Simulation summary

## LiI·H2O (Pmma, No. 51)
r2SCAN+rVV10 shifted to the HSE06 gap results
refractive index at 589 nm (along a): 1.82
refractive index at 589 nm (along b): 1.88
refractive index at 589 nm (along c): 1.90

## LaVSb3 (Pbcm, No. 57)
r2SCAN+rVV10 results
field gradient Vzz (La): 4.00 ×10²¹ V/m²
field gradient's asymmetry (La): 0.53
quadrupole coupling size (La): 19.9 MHz
highest NQR line (La): 4.15 MHz
field gradient Vzz (V): -0.88 ×10²¹ V/m²
field gradient's asymmetry (V): 0.86

## Ca3Sb4 (Fdd2)
r2SCAN+rVV10 results
electrons per atom (filled shells, Sb 5s): 1.8
band centre from the Fermi level (filled shells, Sb 5s): -9.03 eV
electrons per atom (filled shells, Sb 5p): 4.1
band centre from the Fermi level (filled shells, Sb 5p): -2.25 eV

## clathrate-I Ba4Au3Si20
r²SCAN results
states at the Fermi level: 0.36 per eV per atom

## Y7C3OI6 (Pmma, No. 51)
r2SCAN+rVV10 results
electrons per atom (filled shells, I 5p): 5.3
band centre from the Fermi level (filled shells, I 5p): -4.15 eV

## CaGa2Te4 (Cccm)
r2SCAN+rVV10 results
mean Bader charge (Ca): 1.51 e
mean Bader charge (Ga): 0.70 e
mean Bader charge (Te): -0.73 e

## LiAgPu2Se4 (P2/m, No. 10)
r²SCAN results
sizes of spin moments (with spin-orbit coupling, Pu): 4.66 μB
net spin moment (with spin-orbit coupling): 9.70 μB per formula unit

## Ba2Au2Bi3 (C2/m, No. 12)
r2SCAN+rVV10 results
shear modulus: 22.3 GPa
Young's modulus: 58.4 GPa
Poisson ratio: 0.31
density: 10.1 g/cm³
hydrostatic bulk modulus: 50.1 GPa
universal anisotropy index: 0.45